First-principles data

According to r2SCAN+rVV10, HfO2, polar orthorhombic phase (Pca21) ((111) film at +1% biaxial strain) has a mean q_B(Hf) of 2.73 e and a mean q_B(O) of -1.37 e.
At the r2SCAN+rVV10 level, Hf0.5Zr0.5O2 (T phase, P42/nmc symmetry) (stress-free, one quasi-random Hf16Zr16O64 cell) shows a mean q_B(Hf) of 2.74 e, a mean q_B(Zr) of 2.70 e and a mean q_B(O) of -1.36 e.